Simulation summary

dried non-crystalline SiO2 featuring exposed, strained Si sites and free OH groups at an areal density of 1.4 nm⁻², Mo(CO)6 adsorbed, 1.45 nm² cell
functional: r2SCAN+rVV10
remark: not checked against measurements; one patch of a glass that a learned potential made; the slab has a lower form
molecular adsorption energy (negative if bound): -0.67 eV